{"formula": "TiZr2HfSi8", "sg": "Amm2, orthorhombic", "xc": "PET-OMAD-S (machine-learned potential)", "formation energy [eV atom⁻¹]": -0.71}
{"formula": "Ru3Ir2NiAl2", "sg": "P4/mmm", "xc": "optB88-vdW", "remark": "doubtful: it includes the strain energy of another functional's geometry", "formation energy [eV atom⁻¹]": -0.27}
{"formula": "TiHf2Se6", "sg": "P-31m, trigonal", "xc": "rVV10", "formation energy [eV atom⁻¹]": -1.20}
{"formula": "ordered Co3Al1.5Ga2.5", "sg": "Pm, monoclinic", "xc": "MACE-MPA-0 (machine-learned potential)", "formation energy [eV atom⁻¹]": -0.37}
{"formula": "Ti2La4N4Te3S", "sg": "Amm2, orthorhombic", "xc": "r2SCAN meta-GGA", "formation energy [eV atom⁻¹]": -1.86}
{"formula": "Bi2NiF8", "sg": "C2/m, monoclinic", "case": "sheet, thickness 1 layer", "xc": "HSE06 hybrid DFT", "remark": "not the ground state; doubtful: it includes the strain energy of another functional's geometry", "formation energy [eV atom⁻¹]": -2.35}
{"formula": "ordered InP0.6As0.4", "sg": "R-3m, rhombohedral", "xc": "HSE06 hybrid DFT", "remark": "doubtful: it includes the strain energy of another functional's geometry", "formation energy [eV atom⁻¹]": -0.04}
{"formula": "CsNa4LiBi2", "sg": "P3m1", "xc": "PBEsol+SOC", "remark": "doubtful: it includes the strain energy of another functional's geometry", "formation energy [eV atom⁻¹]": -0.35}
{"formula": "Al6Ir5", "sg": "Immm, orthorhombic", "xc": "r²SCAN+rVV10", "formation energy [eV atom⁻¹]": -0.96}
{"formula": "Pb4Ru2CaSrO12", "sg": "P-1, triclinic", "xc": "GGA-PBEsol", "formation energy [eV atom⁻¹]": -1.51}
{"formula": "orthorhombic strontium digermanide", "xc": "HSE06 hybrid DFT", "remark": "doubtful: it includes the strain energy of another functional's geometry", "formation energy [eV atom⁻¹]": -0.49}
{"formula": "IrAsTe", "sg": "Pmn2_1, orthorhombic", "xc": "HSE06 hybrid DFT", "remark": "doubtful: it includes the strain energy of another functional's geometry", "formation energy [eV atom⁻¹]": -0.61}
{"formula": "ordered In0.25Al0.75N", "sg": "R3m, rhombohedral", "xc": "SCAN", "remark": "doubtful: it includes the strain energy of another functional's geometry", "formation energy [eV atom⁻¹]": -1.19}
{"formula": "Al2W3Ti3C4", "sg": "P3m1, trigonal", "xc": "DFT-LDA", "remark": "doubtful: it includes the strain energy of another functional's geometry", "formation energy [eV atom⁻¹]": -0.46}
{"formula": "minium (red lead)", "xc": "r²SCAN+rVV10", "formation energy [eV atom⁻¹]": -1.20, "experimental value": "formation enthalpy = -718.4 kJ/mol, or -1.0637 eV/atom (minium, tetragonal, 298 K)"}
{"formula": "HfPd5Al", "sg": "P4/mmm", "xc": "HSE06 hybrid DFT", "formation energy [eV atom⁻¹]": -0.99}